Ti3Ta3Ru4Cu2 in P-3m1, neutral Ru vacancy (8-fold site), 36-atom cell, from the pure elements by r2SCAN -> ΔEf 2.54 eV
Ge4STe3 in Pm, neutral Te-on-Ge antisite (site 4 of 4), 32-atom cell, from the pure elements by PBEsol -> ΔEf 1.04 eV
Pt3S2Se4 in P-3m1, neutral Pt-on-Se antisite (site 2 of 2), 36-atom cell, from the pure elements by SevenNet-0 (machine-learned potential) (remark: doubtful: it includes the strain energy of another functional's geometry) -> ΔEf 0.74 eV
Hf3SnSe2S6, neutral Se-on-S antisite (next to 2 Hf and 1 Sn) in a sheet, 36-atom cell, from the pure elements by PET-OMat-S (machine-learned potential) -> ΔEf 0.25 eV
ordered YCI0.5Br0.5, point defect Br_I^{×} in a sheet, 24-site supercell, all Δμ = 0 relative to the elemental phases by PBEsol (remark: doubtful: it includes the strain energy of another functional's geometry) -> ΔEf -0.57 eV
ZrSSe in P63mc, point defect Zr_i^{×}, 24-site supercell, all Δμ = 0 relative to the elemental phases by rev-vdW-DF2 (remark: doubtful: it includes the strain energy of another functional's geometry) -> ΔEf -3.90 eV
HfZr2S6, point defect V_Zr^{×} in a sheet, 27-site supercell, all Δμ = 0 relative to the elemental phases by PBEsol -> ΔEf 7.11 eV
InSb3Te6, neutral Te vacancy (site 1 of 6) in a sheet, 20-atom cell, from the pure elements by PBEsol -> ΔEf 1.17 eV
WMoS2Te2 in Pmn21, neutral S vacancy (site 2 of 2), 24-atom cell, from the pure elements by PBE+D3(BJ) -> ΔEf 3.19 eV
TiO2 in Pnma, point defect V_O^{×} (2-fold site), 24-atom simulation cell, O-rich chemical potentials by SevenNet-0 (machine-learned potential) -> ΔEf 5.66 eV
SnGeSi in P3m1, point defect V_Ge^{×} (next to 1 Ge and 3 Sn), 36-site supercell, all Δμ = 0 relative to the elemental phases by MACE-MPA-0 (machine-learned potential) -> ΔEf 0.80 eV
W3AlMo2N6 in Cm, neutral N vacancy (next to 1 Al, 1 Mo and 4 W), 36-atom cell, from the pure elements by PBE -> ΔEf 1.84 eV
TaW7N8 in Pm, point defect V_N^{×} (site 8 of 8), 32-site supercell, all Δμ = 0 relative to the elemental phases by r2SCAN -> ΔEf 0.50 eV
MgGeN2 in R-3m, point defect V_Mg^{×}, 28-site supercell, all Δμ = 0 relative to the elemental phases by rSCAN (remark: doubtful: it includes the strain energy of another functional's geometry) -> ΔEf 5.72 eV
In3GaSe2S2 in P3m1, neutral Se vacancy (site 2 of 2), 32-atom cell, from the pure elements by PBE+D3(BJ) -> ΔEf 1.96 eV
Cd4Zn2S5Se in P1, point defect V_S^{×} (site 3 of 5), 24-site supercell, all Δμ = 0 relative to the elemental phases by PET-OMAD-S (machine-learned potential) -> ΔEf 2.41 eV
M'-YTaO4 in P2/c, neutral O vacancy (4-fold site), 24-atom cell, from the pure elements by r2SCAN -> ΔEf 6.38 eV
InGaAlAs3 in Imm2, point defect V_Al^{×}, 30-site supercell, all Δμ = 0 relative to the elemental phases by MACE-MPA-0+D3(BJ) (machine-learned potential) -> ΔEf 2.73 eV
ordered MoS1.25Se0.75 in P3m1, point defect Se_Mo^{×} (site 4 of 4), 36-site supercell, all Δμ = 0 relative to the elemental phases by RPBE (remark: doubtful: it includes the strain energy of another functional's geometry) -> ΔEf 6.40 eV
Cd5ZnS3Se3 in P3m1, point defect Li_i^{×}, 48-site supercell, all Δμ = 0 relative to the elemental phases by PET-OMAD-S (machine-learned potential) -> ΔEf -1.07 eV
nevskite (BiSe), point defect H_i^{×}, 36-atom simulation cell, Bi-rich chemical potentials by optB88-vdW (remark: doubtful: it includes the strain energy of another functional's geometry) -> ΔEf 1.34 eV
tetragonal YC2 in I4/mmm, point defect V_Y^{×}, 24-atom simulation cell, C-rich chemical potentials by PBEsol -> ΔEf 4.70 eV
rock-salt InTe, point defect N_i^{×}, 32-atom simulation cell, Te-rich chemical potentials by MACE-MPA-0 (machine-learned potential) -> ΔEf 2.02 eV
antiperovskite Sc3SnC, point defect Sc_i^{×}, 35-site supercell, all Δμ = 0 relative to the elemental phases by LAK (remark: doubtful: it includes the strain energy of another functional's geometry) -> ΔEf 6.17 eV
Sr4SiIBr3 in P-43m, neutral Sr vacancy, 36-atom cell, from the pure elements by LDA -> ΔEf 1.65 eV
MoVS4 in P-6m2, neutral vanadium interstitial, 24-site supercell, all Δμ = 0 relative to the elemental phases by LDA (remark: doubtful: it includes the strain energy of another functional's geometry) -> ΔEf -0.70 eV
RuNiAl2 in Fm-3m, neutral Ru vacancy, 32-atom cell, from the pure elements by SevenNet-l3i5 (machine-learned potential) -> ΔEf 0.94 eV
bulk Janus 2H-MoSSe, point defect V_Se^{×}, 24-site supercell, all Δμ = 0 relative to the elemental phases by rev-vdW-DF2 -> ΔEf 2.81 eV
ordered ZnS0.5Se0.5 in P-4m2, point defect Zn_i^{×}, 32-site supercell, all Δμ = 0 relative to the elemental phases by MACE-MPA-0 (machine-learned potential) -> ΔEf 2.19 eV
ordered Si0.5Ge0.25Sn0.25 in Pmm2, point defect Sn_i^{×}, 32-site supercell, all Δμ = 0 relative to the elemental phases by PBEsol -> ΔEf 3.07 eV
ordered Zn0.5Cd0.5Se0.75Te0.25 in P3m1, point defect V_Zn^{×} (next to 1 Se and 3 Te), 32-site supercell, all Δμ = 0 relative to the elemental phases by PBEsol -> ΔEf 2.39 eV
ordered ScIn0.5Ga0.5O3 in R3, point defect V_In^{×}, 40-site supercell, all Δμ = 0 relative to the elemental phases by PBEsol -> ΔEf 8.29 eV